Calculations on dissociation of adsorbed SiC into adsorbed C and Si atoms on the Al/Ni-terminated NiAl(110) surface with rev-vdW-DF2 (remark: not checked against measurements) yield a reaction energy at infinite separation of the adsorbed species of -0.05 eV.
With r²SCAN+rVV10, we obtain for a perovskite cell of 8 CaTiO3 units with co-substitution of 2 Ca by La and 2 Ti by Ga (one quasi-random atomic arrangement, vanishing stress tensor, symmetry Pm, pseudo-cubic axes a, b, c from shortest to longest) (remark: this method missed its lab check; the perovskite cell's tilts and polarity may come from its cation order; the cell is polar, so this may be a frozen ferroelectric's response) a soft-mode wavenumber along a of 56 cm-1, a wavenumber of the soft transverse optical phonon polarised along b of 64 cm-1, a soft-mode frequency (E ∥ c) of 113 cm-1, a fraction of the a-axis ionic permittivity due to the soft mode of 0.71, a Δε_soft/ε_ion along b of 0.86 and a relative contribution of the soft mode to the lattice dielectric constant along c of 0.12.
Calculations on an O atom (bonded to 1 Ga and 2 Zn; to 1 In, 1 Ga and 2 Zn without the defect; 3.08 Å from the defect) at an O vacancy (charge 0; the missing O was bonded to 1 In, 1 Ga and 2 Zn; nearest metals In at 1.4 Å, Zn at 1.8 Å, Zn at 2.6 Å, Ga at 3.0 Å and Ga at 3.6 Å) in amorphous In-Ga-Zn oxide (In:Ga:Zn = 3:1:2) with LAK on r²SCAN geometries (remark: such values missed their lab check; a learned potential made the glass) yield a ¹⁷O NMR quadrupolar coupling parameter C_Q of 4.42 MHz.
With ωB97M(2)//PBE0-D3(BJ), we obtain for the gas-phase reaction Ru(tBu-amd)2(CO)2 + H2 → RuH(tBu-amd)(CO)2 + HtBu-amd (tBu-amd: N,N'-di-tert-butylacetamidinato) (remark: not checked against measurements; oxidative addition wasn't searched) an enthalpy of activation at 298 K (one step, relative to separated reactants) of 149.8 kJ mol⁻¹.
Calculations on gaseous FeI(CO)2⁻ (anion of: dicarbonyliodoiron) with ωB97M-V//ωB97X-D3(BJ) (remark: spin-contaminated) yield a lowest-energy spin multiplicity of 3.
Calculations on monolayer MoS2 on a polar monolayer of CuInP2S6 (2×2 on 1×1 cells, the polar layer strained to fit, the polar layer's dipole towards MoS2, which lies on its side with the Cu) with HSE06-D3(BJ) on r²SCAN+rVV10 geometries (remark: not checked against measurements) yield a step in the planar-averaged electrostatic potential, upper vacuum minus lower of 0.495 V.
Calculations on Nb on In's site in ZnInGaO4 in R3m with r2SCAN yield a Bader charge of the Nb atom in charge state +2 of 2.92 e.
With DD-r²SCAN, we obtain for the P–As complex (P_{Ge}–As_{Ge}) in diamond-cubic Ge (ground-state structure at each charge state q) (remark: the pair may not be bound) a double donor level (2+/+) above E_v of 0.08 eV, a pressure derivative of the (+2/+1) level position above the valence-band maximum of 6 meV/GPa and a d[E_C − ε(+2/+1)]/dP of 42 meV/GPa.
Calculations on gaseous TiF2(NH2) (name: amidodifluorotitanium) with r²SCAN-D4//ωB97X-D3(BJ) (remark: not checked against measurements; a ground state's spin is unsure) yield an adiabatic EA of 0.41 eV and a vertical detachment energy (VDE) of the anion of 0.89 eV.
Calculations on gaseous MoF3Cl2 (name: dichlorotrifluoromolybdenum) with CCSD(T)//ωB97X-D3(BJ) (remark: not checked against measurements; a large triples correction) yield an ionization energy without geometry relaxation of 9.81 eV.
With r²SCAN ΔSCF on r²SCAN+rVV10 geometries, we obtain for an O atom (in C6H18N3O3Zr; bonded to 2 O) of the adsorbed product of the step O-Zr(NMe2)3* + O3 → O-Zr(NMe2)2(NMeCH2-OOOH)* (earlier: Zr(NMe2)4 binds at O-H and loses NMe2 as HNMe2) on hydroxylated m-ZrO2(-111) at a bridging OH coverage of 4.5 nm⁻² (0.75 nm⁻² coverage) (remark: its lab check passed, but had no case like this; the product may have lower forms; less sure, as electrons probably drifted into a level that the hole pulls down) an E_B(O 1s) (adsorbate-free surface E_vac = 0, calibrated to one experimental line) of 539.62 eV, an O 1s chemical shift referenced to the substrate's own O 1s line of 4.96 eV and an O 1s core-level shift from the substrate line (final-state part only) of 0.52 eV.
With HSE06 on r²SCAN geometries, we obtain for a Ga atom (neighbours O at 1.86, 1.87, 1.91 and 2.01 Å; nearest metal Zn at 2.91 Å; 5.91 Å from the defect) at an O vacancy holding one H (charge 0; as H on metal; the missing O was bonded to 2 Ga and 1 Zn; nearest metals Ga at 1.8 Å, Zn at 2.0 Å, Ga at 2.9 Å, Zn at 3.0 Å and Zn at 3.1 Å) in amorphous GaZnO_x (Ga/Zn = 1/1) (remark: a learned potential made the glass; this form is never the stable one in HSE06) a site-projected s spin magnetisation (PAW sphere) of 0.003 electrons, a l = 1 projected spin population in the atom's PAW augmentation sphere of 0.003 electrons and a local d spin magnetization in the PAW sphere of 0.001 electrons.
Calculations on the surface step CCHC(C)O* + O* → CCC(C)O* + OH* on the (110) face of molybdenum with r²SCAN+rVV10//rev-vdW-DF2 (remark: not checked against measurements) yield a reaction energy at infinite separation of the adsorbed species of 1.13 eV.
With ωB97M-V/SMD//B3LYP-D4 with 12 explicit outer waters, we obtain for the cathodic half-reaction converting [VCl2(H2O)4]⁺ to neutral [VCl2(H2O)4] in aqueous media (remark: the method's mean absolute error on like measurements is 0.19 V) a standard reduction potential on the SHE scale of -0.12 V.
With rev-vdW-DF2, we obtain for Si2 adsorbed on Ru/Si-terminated CsCl-type RuSi(110) (remark: this method missed its lab check) a formation energy relative to SiH4(g) and H2(g) of -0.48 eV.
With scalar-relativistic LDA, we obtain for a single gas-phase pair of neutral N and Sb atoms (collision: head-on, energy: CM frame, electronic state: lowest found) (remark: not checked against measurements) a closest-approach distance at 1000 eV of 0.4513 Å and a closest-approach distance at 3000 eV of 0.2885 Å.
Calculations on an isolated pair of neutral Be and V atoms (lowest electronic state found, spin-unrestricted) with scalar-relativistic MP2 (remark: unlike r2SCAN's) yield a number of unpaired electrons (n_α − n_β) at r = 0.2 Å of 3, a number of unpaired electrons (n_α − n_β) at r = 1.3 Å of 1, a number of unpaired electrons (n_α − n_β) at r = 1.4 Å of 5 and a number of unpaired electrons (n_α − n_β) at r = 1.5 Å of 1.
With PBE0-D3(BJ), we obtain for the gas-phase reaction TiCl3(acac) → TiCl2(acac) + Cl (acac: acetylacetonato) a bond dissociation enthalpy (BDE) at 298 K of 288.0 kJ mol⁻¹ and a reaction entropy at 298 K and 1 bar of 134 J/(mol K).
Calculations on an interstitial O2 molecule in amorphous In-Ga-Zn oxide (In:Ga:Zn = 1:3:2) with r2SCAN (remark: a learned potential made the glass; not checked against measurements, and a related check on crystals missed) yield a standard deviation among sites neighboring voids of the 0/-2 charge-state transition level of 0.26 eV, a standard deviation among sites neighboring voids of the 0/-1 charge-state transition level of 0.34 eV and a standard deviation among sites neighboring voids of the -1/-2 charge-state transition level of 0.28 eV.
Calculations on heavily arsenic-doped 3C-SiC (F-43m) with 1.56% carbon-site substitution (7.6×10²⁰ cm⁻³) (non-SOC calculation, ordered array of neutral impurities, host at its undoped r2SCAN lattice constants) with HSE06 on r²SCAN geometries (remark: not checked against measurements) yield a VBM shift upon doping, with host-core alignment of 0.029 eV, a fraction of spectral weight preserved at the valence band edge of 93 %, a VBM weight on As of 4.8 %, an energy shift of the bottom of the conduction band on doping, with the cores of the host atoms lined up of -0.091 eV, a spectral weight P_Km(k) of the conduction band edge state of 99 % and an As-projected weight of the conduction-band edge of 1.4 %.
Calculations on methoxo(methyl)bis(methylcyclopentadienyl)hafnium adsorbed on a full inhibitor layer of butylphosphonic acid (bound by BuPO3H2 → PC4H10O3* + ½ H2; 5.4 per nm²) on clean Cu(111) (1.48 nm² of surface per supercell) with r²SCAN+rVV10 (remark: not checked against measurements) yield an adsorption energy for molecular (undissociated) adsorption, negative if favourable of -0.56 eV.
With r2SCAN, we obtain for Mo at the symmetric Σ7 (21-30)[0001] tilt GB in hexagonal close-packed Ru (solute concentration per unit boundary area: 1.64 nm⁻²) (remark: this method missed its lab check) a segregation energy at the most stable site, relative to the most stable site in bulk Ru (negative = bound) of -0.41 eV.
With optB88-vdW//rev-vdW-DF2, we obtain for the reaction Cu(acac)2(g) + 2 [Al(N(CH3)2)3]2(g) + 4 H2(g) → CuAl2(s) + 2 Al(N(CH3)2)2(acac)(g) + 8 HN(CH3)2(g) (acac: acetylacetonate) (remark: this method missed its lab check, putting depositions too far uphill) a ΔE_elec of reaction of 1.22 eV, a ΔG_rxn (200 °C, each gas at 1 bar) of -1.56 eV, a ΔG_rxn (300 °C, each gas at 1 bar) of -2.25 eV and a ΔG_rxn (400 °C, each gas at 1 bar) of -2.91 eV.
Calculations on the Co(acac)3/purge/SiH2Cl2/purge thermal ALD cycle for CoSi on CoSi(100) (Co/Si termination) (doses: 10 Pa for 2 s then 100 Pa for 10 s, with 5 s purges, acac: acetylacetonate) with a mean-field microkinetic model on r²SCAN+rVV10//rev-vdW-DF2 (worse than guessing on published processes) (remark: this model missed its lab check; the model has no sink for the precursor's carbon, so any that stays limits growth; some by-products' volatility is assumed; the slab's lower magnetic state isn't used; no growth of CoSi, with solid C favoured; that may be false, as this functional puts deposition too far uphill) yield a net number of Co atoms deposited per unit area per cycle at 400 °C of 0.0067 atoms/nm² and a net number of Si atoms deposited per unit area per cycle at 400 °C of 0.013 atoms/nm².